First-principles data

amorphous SiO2 with 1.4 free OH per nm², etch step (*O)2Si(OH)2 + H2O(g) → (*O)Si(OH)3 + *OH (H2O breaking the Si-O back bond, with a neighbouring group of the surface as the proton's relay; once the site has reacted with 1 H2O), at the Si that starts bonded to O at 1.61, O at 1.63, O at 1.63 and O at 1.64 Å, whose 1.63 Å bond breaks, 1.45 nm² cell by HSE06-D3(BJ)//r²SCAN+rVV10 with a ωB97M-V cluster correction (remark: r2SCAN+rVV10 missed its lab check on barriers; a higher saddle may lie on the way; one patch of a glass that a learned potential made; one site of one small amorphous model; other bonds change too; the saddle covers only a later part of the step; the surface is metastable, as it has a lower form) => barrier height ΔE‡ above the adsorbed pre-reaction complex 2.17 eV, E(TS) − E(separated reactants) 1.49 eV